DFT results

TiMo3Se5Te3 (#1), neutral selenium self-interstitial, 24-atom host supercell, chemical potentials taken from the elemental phases; r2SCAN+rVV10; formation enthalpy 1.7 eV
V2Mo2Al3 (R-3m); HSE06; near-Fermi-level density of states (DOS, window half-width ≈ 0.4 eV) 0.500 states/eV per atom
Zr2Cu2P3 (#2), neutral phosphorus self-interstitial, simulation box of 28 atoms; r2SCAN; displacement d_max of the most displaced host atom 2.000 Å
Ge2BiInTe5 (#156); r2SCAN+rVV10; unit-cell edge length a 4.231 Å; length of lattice vector c 17.53 Å